With DFT (PBEsol), we obtain for O diffusion along the (10-11)[1-210] symmetric tilt grain boundary in hcp Ru (remark: the same calculation in r2SCAN missed its lab check) a segregation energy from its most stable site in bulk Ru (negative if bound) of -0.88 eV.